First-principles data

Within DFT-r2SCAN, the magnesium vanadium oxide MgV3O6 (R3, No. 146) is found to have a magnetic moment of 0.50 Bohr magnetons per atom.
Within r2SCAN+rVV10, the calcium thorium iodide CaTh2I6 (C2/m, No. 12) is found to have a magnetic moment of 0.00 Bohr magnetons per atom.